Simulation summary

According to LDA, Cd2Pb3O8 [C2/m] (remark: doubtful: the gap is so narrow that the bands may be crossed or inverted) has a computed smallest direct gap of 0.033 eV.

At the LDA level, C10H34N4Rb2O22P4 [P-1] shows a computed smallest direct gap of 4.240 eV.